DFT results

With DFT (r2SCAN), we obtain for Rh$_5$Sn$_3$ (Pbam, No. 55) a ρ$_{calc}$ of 11.31 g cm⁻³, an energy above the lowest-energy combination of other phases of 4 meV atom⁻¹, a cohesive energy (E$_{coh}$) of 5.02 eV per atom and a density of states at the Fermi level of 0.69 per eV per atom.
With hybrid DFT (HSE06), we obtain for Ag$_8$Ga$_7$SbO$_{16}$ (R$\bar{3}$m, No. 166) (no spin) a ρ$_{calc}$ of 7.10 g cm⁻³.
When Sr3AlSb3 (Cmce) is measured, the density is 4.58 g/cm³ (orthorhombic, calculated from the unit cell, X-ray diffraction). With DFT (LDA), we obtain for Sr$_3$AlSb$_3$ (Cmce, No. 64) a ρ$_{calc}$ of 4.83 g cm⁻³ and an energy above the lowest-energy combination of other phases of -8 meV atom⁻¹.
Calculations on potassium nonachlorodimolybdate(III) (P6$_3$/m, No. 176) with r²SCAN+U+rVV10 yield a ρ$_{calc}$ of 2.81 g cm⁻³ and an energy above the lowest-energy combination of other phases of 16 meV atom⁻¹.
Calculations on Ti$_2$NbZn (I4/mmm, No. 139) with DFT (r2SCAN) yield a ρ$_{calc}$ of 6.42 g cm⁻³, an energy above the lowest-energy combination of other phases of 55 meV atom⁻¹, a cohesive energy (E$_{coh}$) of 4.40 eV per atom and a density of states at the Fermi level of 0.85 per eV per atom.
With DFT (r2SCAN), we obtain for Cu$_{16}$Fe$_8$Si$_7$AsSe$_{32}$ (C2, No. 5) a ρ$_{calc}$ of 5.21 g cm⁻³, an energy above the lowest-energy combination of other phases of 40 meV atom⁻¹, a cohesive energy (E$_{coh}$) of 3.73 eV per atom and a density of states at the Fermi level of 0.00 per eV per atom.
Calculations on Li2In (Cmcm) with DFT (r2SCAN) yield a ρ$_{calc}$ of 3.83 g cm⁻³, an energy above the lowest-energy combination of other phases of -11 meV atom⁻¹, a cohesive energy (E$_{coh}$) of 2.21 eV per atom and a density of states at the Fermi level of 0.25 per eV per atom.
Calculations on Er$_3$OS$_2$F$_3$ (Cc, No. 9) with DFT (r2SCAN) yield a ρ$_{calc}$ of 7.88 g cm⁻³ and an energy above the lowest-energy combination of other phases of 42 meV atom⁻¹.
Calculations on Li$_2$HgSiSe$_4$ (I$\bar{4}$2m, No. 121) with r²SCAN+rVV10 yield a ρ$_{calc}$ of 4.92 g cm⁻³, an energy above the lowest-energy combination of other phases of -10 meV atom⁻¹ and a cohesive energy (E$_{coh}$) of 3.28 eV per atom.
With r²SCAN+rVV10, we obtain for BaNi$_2$Sn$_2$ (C2/m, No. 12) a ρ$_{calc}$ of 7.17 g cm⁻³, an energy above the lowest-energy combination of other phases of 38 meV atom⁻¹, a cohesive energy (E$_{coh}$) of 4.23 eV per atom and a density of states at the Fermi level of 0.53 per eV per atom.
With r²SCAN+rVV10, we obtain for LiDy$_4$S$_5$ (I4/m, No. 87) a ρ$_{calc}$ of 6.70 g cm⁻³, an energy above the lowest-energy combination of other phases of 5 meV atom⁻¹ and a density of states at the Fermi level of 0.27 per eV per atom.
Calculations on Al$_2$GeS (I$\bar{4}$2d, No. 122) with r²SCAN+rVV10 yield a ρ$_{calc}$ of 3.03 g cm⁻³, an energy above the lowest-energy combination of other phases of 47 meV atom⁻¹ and a cohesive energy (E$_{coh}$) of 4.16 eV per atom.
With DFT (r2SCAN), we obtain for Sr$_2$NiSi (Amm2, No. 38) a ρ$_{calc}$ of 4.01 g cm⁻³, an energy above the lowest-energy combination of other phases of 99 meV atom⁻¹, a cohesive energy (E$_{coh}$) of 3.56 eV per atom and a density of states at the Fermi level of 0.42 per eV per atom.
Calculations on NaMg$_3$Al$_8$ (P3m1, No. 156) with DFT (r2SCAN) yield a ρ$_{calc}$ of 2.30 g cm⁻³, an energy above the lowest-energy combination of other phases of 16 meV atom⁻¹, a cohesive energy (E$_{coh}$) of 2.91 eV per atom and a density of states at the Fermi level of 0.43 per eV per atom.
When AlN (P63mc) is measured, the cohesive energy is 5.76 eV per atom (heats of formation). When AlN (wurtzite, P63mc) is measured, the density is 3.26 g/cm³ (300 K). Calculations on aluminum nitride (no spin) with r²SCAN+rVV10 yield a ρ$_{calc}$ of 3.28 g cm⁻³ and a cohesive energy (E$_{coh}$) of 5.95 eV per atom.
With r²SCAN+rVV10, we obtain for HgCd$_3$Te$_4$ (I$\bar{4}$2m, No. 121) a ρ$_{calc}$ of 6.28 g cm⁻³, an energy above the lowest-energy combination of other phases of 3 meV atom⁻¹ and a cohesive energy (E$_{coh}$) of 2.27 eV per atom.
Calculations on ZnGaSnSb$_3$ (C222$_1$, No. 20) with r²SCAN+rVV10 yield a ρ$_{calc}$ of 5.68 g cm⁻³, an energy above the lowest-energy combination of other phases of 3 meV atom⁻¹ and a cohesive energy (E$_{coh}$) of 2.88 eV per atom.
With rev-vdW-DF2, we obtain for Sn3TeS2 (P-3m1) a ρ$_{calc}$ of 5.63 g cm⁻³, an energy above the lowest-energy combination of other phases of 45 meV atom⁻¹ and a density of states at the Fermi level of 0.01 per eV per atom.
Calculations on Ca2Ir2Si (C2/c) with DFT (r2SCAN) yield a ρ$_{calc}$ of 8.11 g cm⁻³, an energy above the lowest-energy combination of other phases of -70 meV atom⁻¹, a cohesive energy (E$_{coh}$) of 5.42 eV per atom and a density of states at the Fermi level of 0.23 per eV per atom.
With DFT (r2SCAN), we obtain for Y4Te2Se (R-3m) a ρ$_{calc}$ of 5.64 g cm⁻³, an energy above the lowest-energy combination of other phases of 63 meV atom⁻¹, a cohesive energy (E$_{coh}$) of 4.79 eV per atom and a density of states at the Fermi level of 0.63 per eV per atom.
Calculations on GeSiO$_4$ (I$\bar{4}$, No. 82) with DFT (r2SCAN) yield a ρ$_{calc}$ of 2.99 g cm⁻³, an energy above the lowest-energy combination of other phases of 58 meV atom⁻¹ and a cohesive energy (E$_{coh}$) of 5.65 eV per atom.
Calculations on Y$_5$Pd$_2$Te$_2$ (Cmce, No. 64) with r²SCAN+rVV10 yield a ρ$_{calc}$ of 6.44 g cm⁻³, an energy above the lowest-energy combination of other phases of 21 meV atom⁻¹, a cohesive energy (E$_{coh}$) of 5.06 eV per atom and a density of states at the Fermi level of 0.84 per eV per atom.
With DFT (r2SCAN), we obtain for La$_3$Nb$_2$N$_6$ (I4/mmm, No. 139) a ρ$_{calc}$ of 6.81 g cm⁻³, an energy above the lowest-energy combination of other phases of -207 meV atom⁻¹, a cohesive energy (E$_{coh}$) of 6.41 eV per atom and a density of states at the Fermi level of 0.17 per eV per atom.
With r²SCAN+rVV10, we obtain for AgPtPS$_2$ (Cmc2$_1$, No. 36) a ρ$_{calc}$ of 7.28 g cm⁻³, an energy above the lowest-energy combination of other phases of 3 meV atom⁻¹ and a cohesive energy (E$_{coh}$) of 4.22 eV per atom.